Calculated properties

transition-state theory on r2SCAN+rVV10 gives HfCl4 adsorbed on a full inhibitor layer of hexafluoroacetylacetone (enol) (bound by Hhfac + NH2* → C5HO2F6* + NH3; 1.7 per nm²), less one molecule per cell, on amorphous Si3N4 with 4.3×10¹⁴ cm⁻² NH2 and 4.3×10¹⁴ cm⁻² NH (1.16 nm² cell, gas at 10 Pa) (remark: not checked against measurements; one patch of a glass that a learned potential made; the slab has a lower form; with estimated vibrations) a log10 of the equilibrium fractional coverage by the intact molecule, ignoring reactions (250 °C) of 0.0. B2GP-PLYP-D3(BJ)//ωB97X-D3(BJ) gives the ionizing collision of an electron with a free SiH(SH) molecule producing Si(SH) + H⁺ + 2e (remark: not checked against measurements) a thermochemical threshold energy at 0 K of 16.67 eV.